| Formula | Space group | System | Theory | Remark | Electron work function [eV] |
|---|---|---|---|---|---|
| HfSeTe | P3m1 | sheet, 2 layers | MS2 | doubtful | 4.9 |